Computed values

Within PBEsol+DMFT, FePt₃Ni₈ (P2/m, No. 10) is found to have a largest paramagnetic-state d-shell local moment at long times of 2.642 μ_B and a max. d-shell μ_inst of 2.853 μ_B.
Ta₂SnS₆ (P1, No. 1) (P1 order) was studied in r2SCAN+D3(BJ), where its E_form equals -0.98 eV atom⁻¹.
Sn₃SSe₃Te₂ (P3m1, No. 156) (P3m1 order with 0% unlike pairs) was studied in r2SCAN+D3(BJ), where its DOS within ~0.4 eV of EF equals 0.207 states/eV per atom and its ΔE relative to the P3m1 ordered structure (25% unlike pairs) equals -0.201 meV/atom.
Within PBEsol, HfTiPt3Ni3 (Fmmm) (at 1.5 GPa) is found to have a computed energy gap of 0.00 eV.